We ran r2SCAN on Sc3GaN (space group #221) (remark: without LO-TO splitting) and found that its highest-frequency Γ mode without LO–TO splitting is 532 cm-1.

We ran GFN1-xTB (tight binding) on Ag7Sn (space group #225) (remark: without LO-TO splitting) and found that its highest-frequency Γ mode without LO–TO splitting is 188 cm-1.